1. Ni migration along the Σ5 (310)[001] symmetric tilt grain boundary in fcc Al: DFT-PBEsol (remark: the same calculation in r2SCAN missed its lab check) Ni–V pair migration energy along [001] (Al sites) 0.98 eV, Ni–V pair migration energy along [1-30] (Al sites) 1.14 eV, barrier to nickel migration by an interstitial or interstitialcy mechanism along [001] 0.92 eV, barrier to nickel migration by an interstitial or interstitialcy mechanism along [1-30] 1.50 eV